Within BEEF-vdW (VASP), oxygen on a monolayer of Ni on Ir on Ni(111) at +7% strain is found to have an E_ads(O) at 1/4 ML of -2.47 eV, an incremental adsorption energy of O from 1/4 to 1/2 ML coverage of -1.79 eV, a differential O chemisorption energy (1/2 → 1 ML) of -0.494 eV, a work function change at 1/4 ML of 0.88 eV and an ω_⊥ of adsorbed O at θ = 1/4 ML of 427 cm⁻¹. Within PET-MAD (a learned potential), the Si(111)/SiO₂ interface (model A) with Si hopping via O-Si⁴⁺-O around site 27 (θ(Si-O-Si) = 148°, 152°) is found to have an E_form vs. the atom in crystalline Si of 4.24 eV and an E_final − E_initial for the jump of 0.533 eV. Within BEEF-vdW (Quantum ESPRESSO), oxygen on Ru(0001) is found to have an E_ads(O) at 1/4 ML of -2.74 eV, a work function change at 1/4 ML of 0.34 eV and an ω_⊥ of adsorbed O at θ = 1/4 ML of 472 cm⁻¹. Within PET-MAD (a learned potential, unrelaxed), the Ga-for-Ge substitution at site 1 in plane 1 of the a-Ti₀.₃₃(Si,Ge)0.67-on-Si₀.₅Ge₀.₅ contact (coordination 1 Ti + 2 Ge + 2 Si, sample 4) is found to have a bulk-to-site segregation energy of -0.325 eV. Within PET-MAD (a learned potential), a Σ = 3 (111) boundary in copper with the atom at its spacious site removed and the atom at its crowded site replaced by sulfur (4-fold cell) is found to have an E_seg per defect of -0.0975 eV and an excess volume per unit grain boundary area of 1.02 Å. chemisorbed O on 1 ML of Ni on Cu-covered Pd(111) strained by -4% was studied in PET-MAD (a learned potential), where its E_ads(O) at 1/4 ML equals -4.18 eV, its incremental adsorption energy of O from 1/4 to 1/2 ML coverage equals -3.41 eV, its differential O chemisorption energy (1/2 → 1 ML) equals -1.88 eV and its ω_⊥ of adsorbed O at θ = 1/4 ML equals 456 cm⁻¹. boron incorporated in the film on the silicon site surrounded by 4 titanium and 2 silicon atoms (site 2) in sample 14 of silicon contacted with amorphous Ti₀.₅₀Si₀.₅₀ was studied in DFT (r2SCAN), where its volume change on adding the dopant equals -5.29 Å^3, its residual ΔE after dopant removal equals 7e-05 eV and its residual volume change after dopant removal (absolute value) equals 0.24 Å^3. the Al-doped a-Ti₀.₅₀Si₀.₅₀/Si contact (sample 9, dopant on Si site 4 in plane 4, with 4 Si neighbors) was studied in r2SCAN (VASP, relaxed), where its bulk-to-site segregation energy equals -0.924 eV, its change in n-type Schottky barrier height equals 0.583 eV and its volume change on adding the dopant equals 1.48 Å^3. a (10-13) grain boundary in Ru with C in hole 1 and S for its roomy atom was studied in r2SCAN (our DFT code, on a learned potential's structure), where its resistance-area product equals 0.6753 fΩ m². the Ga dopant occupying Si site 3 in plane 1 of an amorphous Ti₀.₃₃Si₀.₆₇ contact to Si (1 Ti and 3 Si nearest neighbors, sample 4) was studied in a tunnelling model on HSE06 + SOC, where its log₁₀(ρ_c in Ω·cm²) equals -8.93. Within LDA (CP2K, on a learned potential's structure), a Σ5(310) grain boundary in Rh with O in hole 1 is found to have a resistance-area product of 0.4996 fΩ m². Within PET-MAD (a learned potential), oxygen on -1%-strained Li_ML/Mg(0001) is found to have an E_ads(O) at 1/4 ML of -5.72 eV, an incremental adsorption energy of O from 1/4 to 1/2 ML coverage of -6.16 eV, a differential O chemisorption energy (1/2 → 1 ML) of -6.58 eV and an ω_⊥ of adsorbed O at θ = 1/4 ML of 259 cm⁻¹. the insertion of SiH2 into H3Si-PH2 was studied in CCSD(T) at the basis limit, where its precursor complex binding energy equals 97.70 kJ/mol, its activation barrier for insertion equals -16.03 kJ/mol and its reaction energy ΔE equals -226.43 kJ/mol. the Al dopant occupying Si site 1 in plane 1 of an amorphous Hf₀.₅₀Si₀.₅₀ contact to Si (4 Hf and 3 Si nearest neighbors, sample 2) was studied in PET-MAD (a learned potential, unrelaxed), where its bulk-to-site segregation energy equals -0.686 eV. Within PET-MAD (a learned potential, unrelaxed), S for Ge in plane 2 (site 4, with 2 Ge and 2 Si as neighbours) at a contact of amorphous Ti0.50(Si,Ge)0.50 on Si0.5Ge0.5, wide sample 1 is found to have a bulk-to-site segregation energy of -1.01 eV. Within LDA (SIESTA, on a learned potential's structure, single-ζ), a Σ5(310) W GB with B_i at site 1 is found to have a resistance-area product of 1.937 fΩ m².